- Al4NP2Bi (space group Pmm2, #25): sX-LDA theoretical E_gap 0.00 eV